Computed values

4H-Au, (0001)-oriented surface, thickness t = 7.2 Å by DFT-PBE -> surface energy 0.71 J/m2; vs experimental value: Au (Fm-3m): mean surface energy 1.41 J/m² (near melting point)
K3Ba (space group Fm-3m, #225) by PET-MAD-S 1.6 (machine-learned potential) -> volume 72.3 Å³/atom
Bi6Te6SeS2, isolated sheet by PET-MAD-S 1.6 (machine-learned potential) -> formation energy -0.33 eV/atom
BN (space group Fmm2), sheet, 5 layers by DFT (LDA) -> cleavage energy 0.26 J/m2